Task: estimate the r2SCAN meta-GGA result for a Ga atom (neighbours O at 1.82, 1.82, 1.89 and 1.89 Å; nearest metal Zn at 2.90 Å; 4.36 Å from the defect) at interstitial H (charge 0; as H on metal; nearest metals Zn at 1.8 Å, In at 2.2 Å, In at 3.0 Å, Zn at 3.1 Å and Zn at 3.3 Å) in reduced-density amorphous InGaZnO4 (ρ = 5.53 g cm⁻³) (remark: a learned potential made the glass; the structure isn't a minimum in HSE06; this method's Ga and In couplings were 30 to 70% too small in two measured radicals; the isotropic part lacks core polarization; this form is never the stable one in HSE06).
Answer: isotropic ⁶⁹Ga hyperfine coupling 12.8 MHz, principal ⁶⁹Ga hyperfine value (smallest in size) 10.6 MHz, principal ⁶⁹Ga hyperfine value (middle in size) 10.9 MHz and principal ⁶⁹Ga hyperfine value (largest in size) 16.8 MHz

Q: What does HSE06-D3//r2SCAN+rVV10 give for SiH2I2 adsorbed on dried amorphous SiO2, with strained, exposed Si and 1.4 free OH per nm² (coverage 0.69 per nm², intact) (remark: the same calculation in r2SCAN+rVV10 missed its lab check; one small patch, and a learned potential made the glass; the surface is metastable, as it has a lower form; at best metastable, as a reacted form is lower in r2SCAN+rVV10)?
A: The adsorption energy (negative if bound) is -0.92 eV.